DFT results

According to GGA-PBE, a (100)-oriented tetragonal LaRu2As2 surface [I4/mmm, tetragonal] (4.2 Å slab) has a work function of 3.62 eV. At the r²SCAN level, a (311)-oriented cubic SrH2 surface [Fm-3m, cubic] (10.6 Å slab) shows an electron affinity (EA) of 1.88 eV. According to HSE06@PBE, an ultrathin sheet of trigonal ZrMo2O8 [P-3m1, trigonal] (1-layer) has a computed minimum direct band gap of 5.192 eV. At the GGA-PBE level, Ga at the Ge position (Ga_Ge) (site 2 of 2) in tetragonal HfZrGe2O8 [I-4, tetragonal] (1-in-4 replacement) shows a total magnetic moment per cell of 1 μ_B and a maximum local spin moment of 0.103 μ_B. At the PET-OMAD-S (machine-learned potential) level, a neutral Se vacancy (site 2 of 3) in Pt2SSe3 [P3m1] (24-atom cell, from the pure elements) (remark: doubtful: it includes the strain energy of another functional's geometry) shows a defect formation enthalpy ΔH_f of 2.00 eV. At the HSE06@PBE level, a (100)-oriented tetragonal GaPSe4 surface [I-4, tetragonal] (12.0 Å slab) shows an ionization energy of 6.45 eV. According to HSE06, a (11-20)-oriented rhombohedral ordered AlAs0.8Sb0.2 surface [R3m, rhombohedral] (4.1 Å slab) has an ionization energy of 5.98 eV. According to GGA-PBEsol, Nb at the Zr position (Nb_Zr) (site 2 of 2) in tetragonal ordered Hf0.25Zr0.75O2 [P-4m2, tetragonal] (1-in-12 replacement) has a total magnetic moment per cell of 1 μ_B. At the r²SCAN level, SnSi6C7 [R3m] (remark: doubtful: it includes the strain energy of another functional's geometry) shows a formation energy of -0.11 eV atom⁻¹. According to LDA, an ultrathin sheet of monoclinic ScTaS6 [Pm, monoclinic] (1-layer) (remark: doubtful) has a work function of 4.62 eV. According to PET-OMAD-S (machine-learned potential), Hg at the Cu position (Hg_Cu) in chalcopyrite CuGaS2 [I-42d, tetragonal] (1-in-8 replacement) has a substitution energy of 1.31 eV. In experiments on TaAl3 (phase not stated), the work function is 3 eV (1500 K, approximate). According to r²SCAN, the (100) surface of D022 TaAl3 [I4/mmm] (11.5 Å film) has a work function of 4.39 eV. According to HSE06@PBE, a (11-20)-oriented trigonal ordered AlAs0.5Sb0.5 surface [P3m1, trigonal] (6.3 Å slab) has a computed band gap of 1.11 eV. According to GGA-PBEsol, the (11-20) surface of CuCrS2 [R3m] (6.9 Å film) has a work function of 4.88 eV. According to PET-OMat-S+D3(BJ) (machine-learned potential), a neutral Se vacancy (site 3 of 3) in Mo2Se3Te [P3m1] (24-atom cell, from the pure elements) has a defect formation enthalpy ΔH_f of 3.42 eV. At the rev-vdW-DF2 level, a neutral vacant Hf site (Va_Hf) in trigonal HfPtSe4 [P-3m1, trigonal] (24-atom supercell) shows a DOS within ~0.4 eV of E_F of 0.434 states/eV per atom. At the GGA-PBE level, a (11-20)-oriented rhombohedral B2AsSb surface [R3m, rhombohedral] (7.2 Å slab) shows an ionization energy of 4.97 eV. According to GGA-PBEsol, tetragonal Ca2ZnBN3 [I4/mmm, tetragonal] (remark: doubtful: it includes the strain energy of another functional's geometry) has a formation energy of -0.99 eV atom⁻¹. At the GGA-PBEsol level, a (100)-oriented orthorhombic ordered InTe0.5S0.5 surface [Pmn2_1, orthorhombic] (8.5 Å slab) shows an ionization energy of 5.34 eV. According to GGA-PBEsol, the (0001) surface of ilmenite-type MgSnO3 [R-3] (9.4 Å film) has an electron affinity (EA) of 3.11 eV. According to GGA-PBE, a (110)-oriented M-YNbO4 surface (9.5 Å slab) (remark: doubtful: it includes the strain energy of another functional's geometry) has an E_surf of 1.00 J m-2. When Cu (Fm-3m) is measured, the mean surface energy is 1.78 J/m². At the GGA-PBE level, the (110) surface of Cu [Fm-3m] (8.9 Å film) shows an E_surf of 1.91 J m-2. At the optB88-vdW level, a (010)-oriented monoclinic TaNb3AsP3 surface [Cm, monoclinic] (5.0 Å slab) shows a DOS within ~0.2 eV of E_F of 0.638 states/eV per atom. At the PBEsol+D3 level, the (11-20) surface of In2PAs [R3m] (6.3 Å film) shows an electron affinity (EA) of 4.48 eV.